Computed values

Formula	Symmetry	Case	Theory	Remark	Result	experiment
ordered Al0.5Ga1.5O3	R3	-	r2SCAN	-	electron effective mass m* 0.30 m_0	-
CSi9	I-4	-	SevenNet-l3i5 (machine-learned potential)	-	volume per atom 18.3 Å3/atom	-
Ag2CuIr3	P3m1	-	PET-OMat-S (machine-learned potential)	without LO-TO splitting	highest optical phonon frequency at Γ 215 cm^-1	-
titanium(IV) oxide (TiO2)	P3_221	-	r2SCAN	-	heat of formation -3.19 eV atom⁻¹	TiO2 (phase not stated): formation enthalpy = -938.7 kJ/mol (298 K)
GaPSZn	R3m	-1.5% (0001) biaxial strain	PBEsol	-	low-frequency dielectric constant 10.7	-
Na6SbPTe8	Amm2	-	PET-OMat-S (machine-learned potential)	-	lowest Γ-point phonon frequency excluding acoustic modes (imaginary reported as negative) 14.45 cm^-1	-
ordered Ga0.75Al0.25As	P3m1	under uniaxial strain of -1.5% in the [0001] direction	PBE	-	E_strained − E_unstrained 2.313 meV per atom; uniaxial normal stress (compression negative) -2.018 GPa	-
diplatinum silicide (Pt2Si)	I4/mmm	+2.4% biaxial strain parallel to (110), zero out-of-plane strain	PBE	-	lowest Γ-point phonon frequency excluding acoustic modes (imaginary reported as negative) 109.0 cm^-1	-